First-principles data

BiInO2 [P63/mmc, #194]; r²SCAN; mean Bader charge (Bi): 0.66 e; mean Bader charge (In): 1.91 e; mean Bader charge (O): -1.29 e
Hf5Ni2Pt [Ibam, #72]; r²SCAN; calculated band gap with spin-orbit coupling: 0.00 eV
C21H15BrN2S [P-1, #2]; r2SCAN+rVV10; energy above hull: 246 meV/atom; cohesive energy: 5.23 eV/atom; density: 1.62 g/cm³
Ca2Mg3Cd [P63/mmc, #194]; r²SCAN; colour CIELAB (L*): 89; colour CIELAB (a*): 2; colour CIELAB (b*): 5; colour CIELAB (C*): 5
FrCuCoS2 [I-4m2, #119]; r²SCAN; electrons per atom (filled shells, Cu 3d): 9.7; band centre from the valence band top (filled shells, Cu 3d): -2.20 eV; electrons per atom (filled shells, Co 3d): 7.5; band centre from the valence band top (filled shells, Co 3d): -2.70 eV; electrons per atom (filled shells, S 3p): 5.1; band centre from the valence band top (filled shells, S 3p): -3.85 eV
ZrNiAu [I4mm]; r²SCAN; bulk modulus: 162 GPa
Co3Ga2 [P4/mmm, #123]; r²SCAN; elastic constant (C11): 234 GPa; elastic constant (C12): 139 GPa; elastic constant (C13): 168 GPa; elastic constant (C33): 218 GPa; elastic constant (C44): 120 GPa; elastic constant (C66): 133 GPa
Cr2Te2Se [R-3m, #166]; r2SCAN+rVV10; volume: 23.7 Å³/atom
Sc7Rh2Se2 [Imm2]; r²SCAN; permittivity at 633 nm (ε1): -0.55; permittivity at 633 nm (ε2): 12
MgNbRu2 [Fm-3m, #225]; r²SCAN; energy of formation: -0.30 eV/atom
Na2HI [P4/nmm, #129]; r²SCAN; energy of formation: -0.87 eV/atom
Hf2TiS4 [C2/m]; r²SCAN; mean Bader charge (Hf): 1.92 e; mean Bader charge (Ti): 1.49 e; mean Bader charge (S): -1.33 e
CuAuF4 [P-1, #2]; r²SCAN; mean electron mass: 3.90 m_e
KHoIn2I6 [R3, #146]; r2SCAN+rVV10; volume: 44.1 Å³/atom
ZrTi2Pd4As4 [Pm, #6]; r²SCAN; mean Bader charge (Zr): 1.68 e; mean Bader charge (Ti): 1.48 e; mean Bader charge (Pd): -0.42 e; mean Bader charge (As): -0.74 e
SrMg2Sn [P4/nmm, #129]; r²SCAN; permittivity at 633 nm (ε1): 12; permittivity at 633 nm (ε2): 28